DFT results

Formula & Symmetry & Case & experimental value & Theory & Work function [eV] \\
\hline
(0 1 0) Ta$_{3}$CN$_{2}$ surface & Amm2 & 9.2 Å thick film & - & LDA & 4.49 \\
TaB & Cmcm & (001) surface, 4.7 Å film & TaB (Cmcm): work function = 2.9 eV & WC & 3.95 \\
(10$\bar{1}$0) In surface & P6$_{3}$/mmc & 8.6 Å thick film & In (tetragonal, In type, I4/mmm): work function = 4.08 eV & PBE+rVV10L & 3.90 \\
(0001) LiIn$_{2}$ surface & P$\bar{3}$m1 & 21.7 Å thick film & - & PBE+D3(BJ) & 4.15 \\